When the reaction Ir(EtCp)(chd)* → Ir(EtCp)* + chd* on Ir(111) precovered with 7.4 O per nm² (1.61 nm² cell, chd: 1,3-cyclohexadiene) is calculated with rev-vdW-DF2 (remark: this method missed its lab check on clean surfaces' barriers; includes a transfer of charge that depends on the cell, and is probably overstated; an adsorbed state may be short-lived; DFT didn't follow the whole path), the barrier height from the adsorbed reactant to the transition state is 1.22 eV.
We ran r²SCAN+rVV10//rev-vdW-DF2 on BH$_{3}$* dissociation to BH$_{2}$* + H* on I/Mo(110) with 6.2 I atoms/nm² (periodic surface cell of 1.12 square nanometres) (remark: the same calculation in rev-vdW-DF2 missed its lab check on clean surfaces' barriers) and found that its barrier height from the adsorbed reactant to the transition state is 0.08 eV, its reverse activation energy relative to the separately adsorbed products is 0.53 eV and its transition-state energy relative to that on the clean surface, both referenced to the gas phase is 0.78 eV.
We ran RPBE//rev-vdW-DF2 on the dissociation of adsorbed ZrF into adsorbed Zr and F on the Al-terminated (110) surface of D0₂₃-type ZrAl$_{3}$ and found that its barrier height from the adsorbed reactant to the transition state is 1.51 eV.
When the reaction Ni(CH2CHCH2)(Cp)* → Ni(Cp)* + CH2CHCH2* on Al/Ni-terminated NiAl(110) precovered with 5.3 CH3 per nm² (periodic surface cell of 0.94 square nanometres) is calculated with RPBE//rev-vdW-DF2 (remark: DFT didn't follow the whole path; the reactant is unbound in this method, so this means little), the barrier height from the adsorbed reactant to the transition state is 1.72 eV.
We ran RPBE//rev-vdW-DF2 on Rh(CH$_{2}$CHCH$_{2}$)(CO)$_{2}$* → Rh(CH$_{2}$CHCH$_{2}$)(CO)* + CO* on Rh(111) with 7.9 CO/nm² preadsorbed (periodic surface cell of 1.01 square nanometres) (remark: the reactant is unbound in this method, so this means little) and found that its barrier height from the adsorbed reactant to the transition state is 0.45 eV.
When the surface dissociation step CHOH* + * → HCO* + H* on Hf/N-terminated HfN(100) is calculated with r²SCAN+rVV10//rev-vdW-DF2 (remark: the same calculation in rev-vdW-DF2 missed its lab check), the barrier height from the adsorbed reactant to the transition state is 0.61 eV.
We ran r²SCAN+rVV10//rev-vdW-DF2 on the reaction Al(hfac)I* → AlI* + hfac* on Al/Cu-terminated θ-CuAl2(101) (hfac: hexafluoroacetylacetonate) (remark: the same calculation in rev-vdW-DF2 missed its lab check; the surface itself rearranges) and found that its barrier height from the adsorbed reactant to the transition state is 1.45 eV.
We ran RPBE//rev-vdW-DF2 on RuH$_{2}$(PF$_{3}$)$_{4}$* → RuH$_{2}$(PF$_{3}$)$_{3}$* + PF$_{3}$* on Al-terminated RuAl(100) with 1.9 CH$_{3}$CH(CH$_{2}$)CH$_{3}$ nm⁻² preadsorbed (periodic surface cell of 1.61 square nanometres) (remark: an adsorbed state may be short-lived; further bonds break past the saddle; the reactant is unbound in this method, so this means little) and found that its barrier height from the adsorbed reactant to the transition state is 0.93 eV.
When the elementary step HCOOH* → CHOH* + O* on the Ru(0001) surface precovered by 3.1 Me-amd nm⁻² (1.59 nm² cell, Me-amd: N,N'-dimethylacetamidinate) is calculated with RPBE//rev-vdW-DF2 (remark: the reactant is unbound in this method, so this means little), the barrier height from the adsorbed reactant to the transition state is 1.34 eV.
When the surface reaction WCl$_{6}$_ad → WCl$_{5}$_ad + Cl_ad on Si-terminated WSi$_{2}$(112) (tetragonal phase) in the presence of 4.8 coadsorbed I per nm² (periodic surface cell of 1.24 square nanometres) is calculated with rev-vdW-DF2 (remark: this method missed its lab check on clean surfaces' barriers; the layer rearranges into a higher form than its reference, and a lower one may exist; the saddle has no imaginary mode on a rigid slab), the barrier height from the adsorbed reactant to the transition state is 0.29 eV.
We ran RPBE//rev-vdW-DF2 on the conversion of Co(CH$_{3}$C(O)CC(CH$_{3}$)O)(acac)* to Co(acac)* plus CH$_{3}$C(O)CC(CH$_{3}$)O* on a CoSi$_{2}$(110) slab with a mixed Co/Si top layer (acac: acetylacetonate) (remark: the barrier may be too low, as DFT didn't follow the whole path; the barrier may be far too high, as the path may not begin at the reactant's lowest pose) and found that its barrier height from the adsorbed reactant to the transition state is 0.68 eV.
We ran optB88-vdW//rev-vdW-DF2 on the MoSi$_{2}$(10$\bar{1}$1) surface reaction MoOBr$_{3}$* → MoBr$_{3}$* + O* (hexagonal crystal structure, Si-terminated slab) (remark: the same calculation in rev-vdW-DF2 missed its lab check; the surface itself rearranges; further bonds break past the saddle) and found that its barrier height from the adsorbed reactant to the transition state is 0.87 eV.